Compound, Symmetry, Case, Theory, Result
PtAuZn2, I4/mmm, -, PBE, V/N 15.3 Å3/atom
Y8As3I8, R-3m, -, r²SCAN+rVV10, formation energy -1.56 eV/atom
Ba6MgIrZn, Immm, no spin, r2SCAN, crystallographic density D_x 4.78 g cm⁻³; atomisation energy per atom 2.59 eV/atom; N(E_F) 1.23 per eV per atom
GdAuSb, P63/mmc, -, r2SCAN, largest atom-resolved magnetic moment 7.09 Bohr magnetons; magnetization 0.00 T; abs((N_↑ − N_↓)/(N_↑ + N_↓)) at E_F 0.0 %; energetic preference for ferromagnetism over the lowest-lying alternative ordering -11 meV per magnetic atom
Y2SiIBr, P3m1, -, r2SCAN, electronic contribution to the dielectric constant from r2SCAN 11.81
Na2CdS2, I41/acd, -, r2SCAN, crystallographic density D_x 3.23 g cm⁻³; decomposition energy (negative if stable) 309 meV per atom; atomisation energy per atom 2.63 eV/atom
Cr3V2O10, P1, -, r²SCAN+U, crystallographic density D_x 4.72 g cm⁻³
YCrO2S, Imma, -, r2SCAN, maximal altermagnetic spin-splitting energy 0.93 eV; average AM spin splitting 0.111 eV; stabilization energy of the best altermagnetic state over the best non-altermagnetic state 2.9 meV per magnetic atom
GdAuSi, P63/mmc, -, r2SCAN, B_0 104 GPa
YZrPt2, Pmn21, -, r2SCAN, crystallographic density D_x 11.48 g cm⁻³; decomposition energy (negative if stable) 19 meV per atom; atomisation energy per atom 6.54 eV/atom; N(E_F) 0.68 per eV per atom
Co2Se3S, R-3, -, r2SCAN, V/N 16.3 Å3/atom
rhombohedral double perovskite Sr2CrOsO6, -, transition: Curie, r²SCAN linear response, Curie-Weiss temperature from linear response -879 K; magnon bandwidth from linear-response theory 167 meV